DFT results

Calculations on Ag₄CoIr₃Te₈ (#166) with DFT (r2SCAN) yield an average volume per atom of 27.1 A^3/atom.